Simulation summary

SevenNet-l3i5 (machine-learned potential) predicts that Ti3MoSi4 in Pm, #6 has a ΔEf of -0.7 eV per atom.
mBEEF predicts that PuRhIn in P-62m, #189 (remark: not the ground state; doubtful: it includes the strain energy of another functional's geometry) has a ΔEf of -0.6 eV per atom.
DFT (r2SCAN) gives BaCu2P2 in P4/nmm a ΔEf of -0.6 eV per atom.
mBEEF gives PdTaNbTe6 in Cm, #8 (remark: doubtful: it includes the strain energy of another functional's geometry) a ΔEf of -0.4 eV per atom.